Fe3Ni4W [I4/mmm] was studied in PBEsol, where its density of states within about 0.2 eV of the Fermi level equals 0.966 states/eV per atom, its spin polarisation near the Fermi level equals -26.03 % and its largest spin moment on one atom equals 2.531 μB.
NiAgCu6 [P2/m] (at 2.5 GPa) was studied in PBEsol, where its density of states within about 0.2 eV of the Fermi level equals 0.364 states/eV per atom.
Within rev-vdW-DF2, CuO [Cmce] (input geometry: Cmc2_1, No. 36) (remark: doubtful: differences from other cells or methods may come from unequal k-meshes, smearings or other settings) is found to have a density of states within about 0.2 eV of the Fermi level of 0.879 states/eV per atom and an energy relative to the Cmce structure of 4.53 meV/atom.
Within PBEsol, CuNi3V4 [Fmm2] (under biaxial strain of +1.5% in the (001) plane, other dimensions fixed) is found to have a density of states within about 0.2 eV of the Fermi level of 1.184 states/eV per atom, an energy relative to the unstrained cell of 7.585 meV/atom and a mean in-plane stress, positive in tension of 6.893 GPa.
Within WC, BaK2O4Pt [I-4m2] (+2% equibiaxial strain in (001)) is found to have a density of states within about 0.2 eV of the Fermi level of 1.366 states/eV per atom, an energy relative to the unstrained cell of 7.727 meV/atom and a mean in-plane stress, positive in tension of 3.286 GPa.
Within LDA, Ge2Te3 [P-31m] is found to have a density of states within about 0.2 eV of the Fermi level of 0.425 states/eV per atom.
Within PBEsol+D3(BJ), 3C-Ag (+1.5% equibiaxial strain in (111)) is found to have a density of states within about 0.2 eV of the Fermi level of 0.257 states/eV per atom and a mean Fermi velocity of 14.31 10⁵ m/s.
Within PBEsol, Mn4Nb5Ru [P4/mmm] is found to have a density of states within about 0.2 eV of the Fermi level of 0.521 states/eV per atom.